Computed values

bare α-Al2O3(0001), Al atom (bonded to 3 C, and to 3 O of the surface) of intact adsorbed AlMe3, coverage 0.73 per nm² by HSE06 ΔSCF on r2SCAN+rVV10 geometries (remark: not checked against measurements; at best metastable, as a reacted form is lower) => Al 2p3/2 chemical shift referenced to Al bonded to 3 C in trimethylaluminum (TMA) vapor 0.52 eV